DFT results

CuAsO3 (space group #148) by HSE06+SOC (remark: The holes are so heavy that they may hop rather than move in bands, which the calculation assumes) -> 900 K intrinsic carrier concentration 2.3e+18 cm^-3